{"formula": "zinc-blende ZnS", "sg": "F-43m", "case": "Pb substituting for Zn, 1 in 16", "xc": "DFT-LDA", "remark": "doubtful: it includes the strain energy of another functional's geometry", "substitution energy E_sub [eV]": 1.9}
{"formula": "MgYAl", "case": "(10-10) film, about 9 Å thick, with La for the outermost Y", "xc": "GGA-PBEsol", "remark": "doubtful", "density of electronic states g(E) within roughly 0.2 eV on either side of the Fermi level [states/eV per atom]": 0.856}
{"formula": "monoclinic In2GaAlSe6", "sg": "C2/c", "xc": "DFT-LDA", "remark": "doubtful: it includes the strain energy of another functional's geometry", "ΔH_f [eV atom⁻¹]": -0.5}
{"formula": "orthorhombic Ba2Au3CuAs4", "sg": "C222", "case": "Ag incorporated on the Au sublattice (5-fold site), 1 in 9", "xc": "r2SCAN meta-GGA", "lattice parameter a [angstrom]": 6.556, "lattice parameter b [angstrom]": 6.581, "cell length c [angstrom]": 10.45, "average distance from the dopant site to its 5 nearest neighbors [angstrom]": 2.678, "change in cell volume per atom [%]": 0.094}
{"formula": "kieserite-type H2MnSeO5", "case": "Cu incorporated on the Mn sublattice, 1 in 4", "xc": "r2SCAN meta-GGA", "remark": "not the ground state", "calculated largest gap near E_F [eV]": 1.567, "calculated HOMO-LUMO gap [eV]": 0.162}
{"formula": "Ti2CuAl", "sg": "P21/m", "xc": "r2SCAN meta-GGA", "lattice parameter a [angstrom]": 5.653, "lattice parameter b [angstrom]": 2.879, "cell length c [angstrom]": 7.961, "ρ_calc [g/cm^3]": 5.090, "average nearest-neighbour interatomic distance [angstrom]": 2.625, "lattice angle β of the conventional cell [deg]": 110.3}
{"formula": "tetragonal RhNi3", "sg": "I4/mmm", "case": "(100) surface plane, 3.5 Å film", "xc": "GGA-PBEsol", "magnetization M [Bohr magnetons per atom]": 0.8}
{"formula": "cubic Ba4Mg3Cd", "sg": "Im-3m", "xc": "BEEF-vdW", "density of electronic states g(E) within roughly 0.4 eV on either side of the Fermi level [states/eV per atom]": 0.976, "G_Hill [GPa]": 10.82, "Young's modulus (Voigt–Reuss–Hill average) [GPa]": 26.90, "mixing enthalpy with respect to Pmma BaMg and Pmma BaCd [meV atom⁻¹]": 3.553, "Poisson's ratio (Voigt–Reuss–Hill average)": 0.244, "longitudinal acoustic velocity (polycrystalline average) [km s⁻¹]": 2.923}
{"formula": "Ba2MnAs2O8", "sg": "P-1", "xc": "HSE06 hybrid DFT", "calculated largest gap near E_F [eV]": 3.626, "calculated HOMO-LUMO gap [eV]": 3.626, "highest spin moment of any atom [μ_B]": 4.357}
{"formula": "hexagonal KSrSb", "sg": "P63/mmc", "case": "(10-10) surface plane, 10.0 Å film", "xc": "rev-vdW-DF2", "workfunction [eV]": 3.7}
{"formula": "tetragonal TaMo2CrN2", "sg": "P4mm", "case": "neutral Cr vacancy, 24-atom cell", "xc": "PBEsol+DMFT", "maximum PM-phase persistent d-shell moment [μ_B]": 2.567, "largest instantaneous d-shell moment m_inst [μ_B]": 2.996}
{"formula": "hcp tin", "xc": "GGA-PBEsol", "density of electronic states g(E) within roughly 0.2 eV on either side of the Fermi level [states/eV per atom]": 0.511, "Fermi-surface average of v_F [10⁵ m/s]": 12.43}
{"formula": "Ca2LaIr", "sg": "Pnma", "case": "(010) surface, 14.4 Å film", "xc": "r2SCAN meta-GGA", "workfunction [eV]": 2.6}
{"formula": "tetragonal Cs6KNaS4", "sg": "I-42m", "xc": "GGA-PBEsol", "ΔH_f [eV atom⁻¹]": -1.0}
{"formula": "rhombohedral Li2SrAg2P2", "sg": "R-3m", "case": "(10-11) surface plane, 3.7 Å film", "xc": "r2SCAN meta-GGA", "E_vac − E_VBM [eV]": 3.1}
{"formula": "monoclinic Hg2Zn3S4Se", "sg": "Cm", "xc": "HSE06 hybrid DFT", "minimum interatomic distance [angstrom]": 2.328}
{"formula": "tetragonal Sr2AgZn", "sg": "P4/mmm", "case": "(110) surface plane, 8.2 Å film", "xc": "GGA-PBEsol", "workfunction [eV]": 2.8}
{"formula": "In3NP2", "sg": "Cmc21", "case": "(110) surface, 11.5 Å film", "xc": "GGA-PBEsol", "E_surf [J/m^2]": 0.6}
{"formula": "trigonal Au5CuSn6", "sg": "P-31m", "case": "(11-20) surface plane, 7.4 Å film", "xc": "MACE-MPA-0 (machine-learned potential)", "E_surf [J/m^2]": 0.5}
{"formula": "pilsenite (Bi4Te3)", "case": "Sr incorporated on the Bi sublattice (6-fold site), 1 in 16", "xc": "HSE06 hybrid DFT", "substitution energy E_sub [eV]": -3.0}
{"formula": "YCo3Ga2", "sg": "P6/mmm", "case": "La substituting for Y (6-fold site), 1 in 6", "xc": "GGA-PBEsol", "density of electronic states g(E) within roughly 0.4 eV on either side of the Fermi level [states/eV per atom]": 1.011, "spin polarization ratio near the Fermi energy [%]": -27.79, "net spin magnetisation per cell [μ_B]": 5.327, "highest spin moment of any atom [μ_B]": 0.720}
{"formula": "Ta2Nb4CN5", "sg": "C2/m", "case": "(100) surface, 5.6 Å film", "xc": "DFT-LDA", "remark": "doubtful: it includes the strain energy of another functional's geometry", "E_surf [J/m^2]": 3.0}
{"formula": "hexagonal WMoSe4", "sg": "P-6m2", "case": "neutral Mo self-interstitial, 24-atom cell, from the pure elements", "xc": "r2SCAN+rVV10", "ΔE_f [eV]": 4.0}
{"formula": "Si", "sg": "Ia-3", "case": "(110) surface, 7.0 Å film, hydrogen-capped", "xc": "r2SCAN meta-GGA", "electron affinity [eV]": 3.6}
{"formula": "trigonal CsTiO6I", "sg": "P312", "case": "(11-20) surface plane, 5.2 Å film", "xc": "HSE06 hybrid DFT", "calculated band gap E_g [eV]": 4.1}
{"formula": "cubic strontium ferrate(IV)", "case": "Ta incorporated on the Sr sublattice, 1 in 7", "xc": "r2SCAN meta-GGA", "change in cell volume per atom [%]": 3.166}
{"formula": "tetragonal Fe4CoSb4", "sg": "I4/m", "xc": "PBEsol+DMFT", "calculated band gap E_g [eV]": 0.0}
{"formula": "L12 Pd3Ag", "case": "(111) surface plane, 6.8 Å film", "xc": "vdW-DF-cx", "workfunction [eV]": 5.2}
{"formula": "Zr3GeN", "sg": "Cmcm", "case": "C substituting for N, 1 in 6", "xc": "HISS", "density of electronic states g(E) within roughly 0.4 eV on either side of the Fermi level [states/eV per atom]": 0.345}
{"formula": "orthorhombic HfNb2Sb", "sg": "Cmcm", "xc": "HSE06 hybrid DFT", "density of electronic states g(E) within roughly 0.2 eV on either side of the Fermi level [states/eV per atom]": 0.441}
{"formula": "LaNiGe2", "sg": "Pnma", "case": "(001) surface, 5.2 Å film", "xc": "HSE06 hybrid DFT", "calculated band gap E_g [eV]": 0.0}
{"formula": "hexagonal Mg3Pt3Al2", "sg": "P63/mcm", "case": "Sn incorporated on the Al sublattice, 1 in 8", "xc": "optPBE-vdW", "density of electronic states g(E) within roughly 0.4 eV on either side of the Fermi level [states/eV per atom]": 0.345}